Computed values

Formula	Symmetry	Method	Result
AlSiTe	R-3m	r2SCAN + SOC	valence-band spin splitting 0.00 meV; spin-splitting coefficient α_VB 0.00 eV Å; spin-splitting energy ΔE (CB) 0.00 meV; linear spin-splitting coefficient of the conduction band 0.00 eV Å
orthorhombic F3 K3 N3 O9 Sb1	Cmc21	r2SCAN + SOC	valence-band spin splitting 0.00 meV; spin-splitting energy ΔE (CB) 0.00 meV
orthorhombic B4 H16 Li1 Mg1 Rb1	Aea2	r2SCAN + SOC	valence-band spin splitting 0.00 meV; spin-splitting energy ΔE (CB) 0.00 meV
orthorhombic Cu1 Na1 Se3 Th1	Cmcm	r2SCAN + SOC	valence-band spin splitting 0.00 meV; spin-splitting coefficient α_VB 0.00 eV Å; spin-splitting energy ΔE (CB) 0.00 meV; linear spin-splitting coefficient of the conduction band 0.00 eV Å
monoclinic C2H4N6O2	C2/c	r2SCAN + SOC	valence-band spin splitting 0.00 meV; spin-splitting coefficient α_VB 0.00 eV Å; spin-splitting energy ΔE (CB) 0.00 meV; linear spin-splitting coefficient of the conduction band 0.00 eV Å
monoclinic C12H24AgI3S6	C2/m	r2SCAN + SOC	valence-band spin splitting 0.00 meV; spin-splitting coefficient α_VB 0.00 eV Å; spin-splitting energy ΔE (CB) 0.00 meV; linear spin-splitting coefficient of the conduction band 0.00 eV Å
monoclinic C7H4F2O2	P21/c	r2SCAN + SOC	valence-band spin splitting 0.00 meV; spin-splitting coefficient α_VB 0.00 eV Å; spin-splitting energy ΔE (CB) 0.00 meV; linear spin-splitting coefficient of the conduction band 0.00 eV Å
monoclinic B3 H3 O7 Zn1	P21/c	r2SCAN + SOC	valence-band spin splitting 0.00 meV; spin-splitting coefficient α_VB 0.00 eV Å; spin-splitting energy ΔE (CB) 0.00 meV; linear spin-splitting coefficient of the conduction band 0.00 eV Å